Simulation summary

We ran r²SCAN + Landauer transport on interstitial fluorine impurity in an asymmetric Σ75 coincidence boundary of fcc copper, (3 -4 0)/(2 -11 10), 52.2° (rank 33 among 62 sites, lowest MLIP energy first, solute density 1.04 nm⁻²) (remark: this method missed its lab check on pure metals' clean boundaries; the solute changed the boundary's structure) and found that its additional specific resistance due to the solute is 0.089 fΩ m², its area-specific resistance is 0.284 fΩ m², its 1 − T̄ (T̄ = mean electron transmission probability) is 24.9 % and its Landauer conductance per unit cross-sectional area is 0.8768 ×10¹⁵ S/m².